DFT results

compound, system, method, result
substitutional In impurity at a lattice site 4.0 Å beneath the (110) surface of Rh, -, rev-vdW-DF2, height of In relative to the top atomic plane of the clean surface -3.86 Å; off-centre displacement of the indium atom 0.09 Å; shortest d(In–Rh) 2.72 Å; Bader charge on In 0.74 e; maximal displacement magnitude among host atoms 0.12 Å
In in place of one Si atom 2.1 Å below the Ru/Si-terminated CsCl-type RuSi(110) surface, -, rev-vdW-DF2, height of In relative to the top atomic plane of the clean surface -2.09 Å; off-centre displacement of the indium atom 0.01 Å; shortest d(In–Ru) 2.59 Å; shortest d(In–Si) 2.93 Å; Bader charge on In 0.66 e; maximal displacement magnitude among host atoms 0.17 Å
one In atom filling a single Co vacancy 0.2 Å beneath the Al/Co-terminated (110) facet of CoAl, In displaced from the lattice site after relaxation, rev-vdW-DF2, height of In relative to the top atomic plane of the clean surface 1.04 Å; off-centre displacement of the indium atom 1.24 Å; shortest d(In–Al) 2.79 Å; shortest d(In–Co) 2.99 Å; Bader charge on In -0.17 e; maximal displacement magnitude among host atoms 0.16 Å
substitutional In impurity at a lattice site 1.9 Å beneath the (100) surface of Pd, -, rev-vdW-DF2, height of In relative to the top atomic plane of the clean surface -1.85 Å; off-centre displacement of the indium atom 0.08 Å; shortest d(In–Pd) 2.77 Å; Bader charge on In 0.85 e; maximal displacement magnitude among host atoms 0.09 Å